Simulation summary

[r2SCAN meta-GGA] Ta2W4Mo (R-3m): CIE L* = 80, redness (a*) = 1, CIELAB b* = 3, C* value in CIELAB color space = 3
[r2SCAN meta-GGA] BiGaO3 (R3c): in-plane electron effective mass m*ab = 0.61 mₑ, electron effective mass along [001] = 0.48 mₑ
[r2SCAN meta-GGA] NbNi4B2 (Cmmm): ⟨V_Bader⟩(Nb) = 11.7 Å³, ⟨V_Bader⟩(Ni) = 10.2 Å³, ⟨V_Bader⟩(B) = 8.2 Å³
[r2SCAN+rVV10] Ni5GaTe2 (I4/mmm): Ni 3d partial density of states at the Fermi level per eV per Ni atom = 0.38, Ga 4s partial density of states at the Fermi level per eV per Ga atom = 0.005, Ga 4p partial density of states at the Fermi level per eV per Ga atom = 0.10, Te 5s partial density of states at the Fermi level per eV per Te atom = 0.005, Te 5p partial density of states at the Fermi level per eV per Te atom = 0.36
[r2SCAN meta-GGA] Ag3IrBr2F6 (C2/m): ⟨V_Bader⟩(Ag) = 20.1 Å³, ⟨V_Bader⟩(Ir) = 11.6 Å³, ⟨V_Bader⟩(Br) = 29.6 Å³, ⟨V_Bader⟩(F) = 13.8 Å³
[r2SCAN meta-GGA] Sr11Ru10O33 (P-1): atomic volume = 12 Å³ per atom
[r2SCAN meta-GGA] Y3Pd5Ag (P63/mcm): Y 4d partial density of states at the Fermi level per eV per Y atom = 0.59, Pd 4d partial density of states at the Fermi level per eV per Pd atom = 0.14, Ag 4d partial density of states at the Fermi level per eV per Ag atom = 0.077
[r2SCAN meta-GGA] GaNb(PO4)2(SO4) (Cc): atomic volume = 14 Å³ per atom
[r2SCAN+U] Na2NiSi4O10 (P-1): magnetic moment per atom = 0.1 μB per atom
[r2SCAN meta-GGA] La21Mn8Sn7C12 (Fm-3m) (remark: metallic, and in good metals electrons carry most of the heat): bulk modulus divided by modulus of rigidity = 1.55, longitudinal speed of sound = 4.31 km/s, shear sound velocity = 2.54 km/s, average sound speed v_avg = 2.82 km/s, Debye characteristic temperature = 290 K, minimum lattice contribution to the thermal conductivity = 0.63 W/m-K
[r2SCAN meta-GGA] LaCoCuGa2 (P4/nmm): plasma energy = 2.77 eV, Fermi velocity vF (rms) = 3.34 ×10⁵ m/s, product of resistivity and mean free path = 22.7 ×10⁻¹⁶ Ω m², ωp,min = 1.04 eV, maximum plasma energy ħω_p = 3.31 eV, resistivity × MFP along the best axis = 16.0 ×10⁻¹⁶ Ω m²
[r2SCAN meta-GGA] In3Ga9Sn2 (Immm): imaginary part of the dielectric constant due to interband transitions at 0.5 eV = 216, imaginary part of the dielectric constant due to interband transitions at 0.75 eV = 154, imaginary part of the dielectric constant due to interband transitions at 1 eV = 114, imaginary part of the dielectric constant due to interband transitions at 1.25 eV = 80, imaginary part of the dielectric constant due to interband transitions at 1.5 eV = 56, imaginary part of the dielectric constant due to interband transitions at 2 eV = 28
[r2SCAN meta-GGA] Ba2YCu5S6 (C2/m): formation energy from the elements = -1.3 eV/atom
[r2SCAN meta-GGA] Sc3Ni7Cu2 (R-3m): hyperbolic bandwidth = 0.00 eV, average interband ε₂ between 800 and 2500 nm = 60
[r2SCAN+U] CsFe2P6O18 (C2/m): closest P–O contact distance = 1.49 Å, closest Fe–O contact distance = 2.02 Å, closest Cs–O contact distance = 3.29 Å
[r2SCAN meta-GGA] Fr3BiF6 (P2_1/c): hull distance = 0.0 meV/atom, theoretical density = 6.31 g cm⁻³, energy of formation including the spin-orbit interaction = -2.719 eV/atom